Calculated properties

According to ωB97M-V/SMD//B3LYP-D4, the third transition state in the aqueous cleavage of the Si-N bond of Si(NH2)F2-N(SiH3)2 (a cluster model of silicon nitride) by HO2⁻ (keeping its O-O bond) (3 further explicit waters, etchant at 1 mol/L, associative path; at this point: Si-O forms) (remark: the vibrations don't confirm a saddle) has a Si-N Wiberg bond order (bond to the leaving group) of 0.70, an intrinsic atomic orbital charge on the central Si of 1.86 e, an intrinsic atomic orbital charge on the leaving N of -1.30 e and a Si-O Wiberg bond order (forming bond) of 0.06.